Calculated properties

monoclinic MgCu2Cl4 [C2] by PET-OMat-S+D3(BJ) (machine-learned potential) → total-energy difference E − E(ordered I-42m) -0.478 meV per atom
Li3AgI4 [Amm2] by MACE-MPA-0 (machine-learned potential) → total-energy difference E − E(ordered I-42m) 0.296 meV per atom